Simulation summary

crystal; space group; method; mean density of states in a window of roughly ±0.2 eV centred on EF [states/eV per atom]; VRH shear modulus G [GPa]; aggregate Young's modulus Y (VRH) [GPa]; elastic modulus C11 [GPa]; elastic modulus C12 [GPa]; elastic modulus C13 [GPa]
Al3PdLa3Si2; P-62m, no. 189; PBEsol; 0.508; 44.47; 112.9; 113.3; 59.87; 60.28